Computed values

BaCaPdO₃ (barium calcium palladium oxide) (C2/c) was studied in GGA-PBEsol (remark: doubtful: the cell and its end members may not have kept one structure), where its mixing energy relative to Ba₂PdO₃ and Ca₂PdO₃ in the Immm structure equals 70.48 meV/atom.